Computed values

Q: What does PET-OMat-S (machine-learned potential) give for ScNaP2S6 in Fdd2?
A: The polycrystalline shear modulus in the Voigt-Reuss-Hill approximation is 8.96 GPa, the VRH Young's modulus is 22.44 GPa and the polycrystalline Poisson's ratio ν (Hill average) is 0.252.

Q: What does PBEsol give for intermetallic Mg3Ir2CuIn3 in P-62m?
A: The lowest ω_opt(Γ) (< 0 if imaginary) is 77.05 1/cm.

Task: estimate the PBEsol result for a neutral Sn vacancy defect (Vac_Sn) (site 1 of 4) in ordered Sn0.8Ge0.2S0.8Se0.2 in Cm (cell size N_atoms = 30).
Answer: theoretical HOMO-LUMO gap 0.000 eV

Q: What does LDA give for a sheet of Bi2Se2Te in R3m (1 monolayer) (remark: doubtful)?
A: The EA is 4.74 eV.

Q: What does TM give for Ga2NiIr2Zr3Mg in Amm2?
A: The electronic density of states near the Fermi level (within about 0.4 eV) is 0.571 states/eV per atom.

Q: What does HSE06 give for Ti-site W (W_Ti) (12-fold site) in titanium manganese phosphide Ti6MnP2 in P31m (1 of 18 replaced) (remark: doubtful: the cells may differ in a second way, such as a distortion that only some of them made, so their differences needn't come from the stated change)?
A: The electronic density of states near the Fermi level (within about 0.4 eV) is 0.562 states/eV per atom.

Q: What does HSE06 give for a (001)-oriented intermetallic Mg8Rh2Au surface in C2/m (18.5-Å-thick slab) (remark: doubtful: it includes the strain energy of another functional's geometry)?
A: The surface energy γ is 1.43 J m⁻².

Q: What does vdW-DF-C09 give for C-site As (As_C) in CN in Pnnm (1 of 16 replaced) (remark: doubtful: it includes the strain energy of another functional's geometry)?
A: The substitution energy is 7.52 eV.

Q: What does HISS give for Zn-site Al (Al_Zn) in zinc manganese telluride ZnMn2Te4 in I4_1/amd (1 of 4 replaced)?
A: The total magnetization of the cell is 33 Bohr magnetons and the highest spin magnetic moment among all atomic sites is 4.531 Bohr magnetons.

Task: estimate the PET-MAD-S 1.6 (machine-learned potential) result for Pt-site Ir (Ir_Pt) in intermetallic Hf6PtSn in Pm-3 (1 of 4 replaced).
Answer: substitution energy 0.21 eV

Task: estimate the PBEsol result for intermetallic MgRh2Al in P4/mmm.
Answer: electronic density of states near the Fermi level (within about 0.2 eV) 0.286 states/eV per atom, mean Fermi velocity ⟨vF⟩ 7.310 10⁵ m/s, polycrystalline shear modulus in the Voigt-Reuss-Hill approximation 94.32 GPa, VRH Young's modulus 236.8 GPa, elastic stiffness c11 292.7 GPa and elastic stiffness c12 106.9 GPa

Task: estimate the LDA result for Al substituting for Zn in Ba3Au2Zn2P4 in P-3m1 (1 in 8).
Answer: electronic density of states near the Fermi level (within about 0.4 eV) 0.249 states/eV per atom